DFT results

Compound; Space group; System; Method; Remark; Result
InAl3Sb4; P3m1; +3% equibiaxial strain in (11-20), other strain components zero; r2SCAN; -; "strain-induced change in total energy 20.73 meV/atom; mean in-plane stress σ∥ (positive = tensile) 3.368 GPa"
cadmium germanium nitride; I-42d; -; PET-OMat-S (machine-learned potential); -; atomic volume 13.5 Å^3/atom
HgBe3S3Te; R3m; -; r2SCAN; -; formation enthalpy -0.80 eV per atom
K2Mg2AsSb; P4mm; -; LDA; -; atomic volume 27.5 Å^3/atom
Cd3ZnO4; P-43m; (110) biaxial strain, ε = -1%; r2SCAN; -; atomic volume 14.9 Å^3/atom
CaCu2GaSi; I4mm; -; PBEsol; -; atomic volume 16.5 Å^3/atom
Ta2NbWRu2; Cmmm; pressurized to 20 GPa; PBEsol; -; frequency of the lowest Γ-point optical mode (negative values denote imaginary frequencies) 115.3 cm⁻¹
rutile ruthenium oxide; -; shear strain of +2.25% between the [100] and [001] directions; r2SCAN; -; "average nearest-neighbor distance 1.935 angstrom; minimum first-shell coordination distance d_min of O 1.935 angstrom; longest O bond length in the first coordination shell 1.990 angstrom"
MgCd3S4; P-43m; (001) biaxial strain, ε = -0.8%; PBEsol; -; "strain-induced change in total energy 0.471 meV/atom; mean in-plane stress σ∥ (positive = tensile) -0.394 GPa"
PtSiS; Pca21; pressurized to 5 GPa; r2SCAN; without LO-TO splitting; highest-frequency Γ mode without LO–TO splitting 468 cm⁻¹
Ra2ZnTeO6; Fm-3m; -; HSE06; -; Voigt-Reuss-Hill Poisson ratio ν_VRH 0.358
AuInS2; R-3m; +2% uniaxial strain along [0001]; r2SCAN; -; atomic volume 23.9 Å^3/atom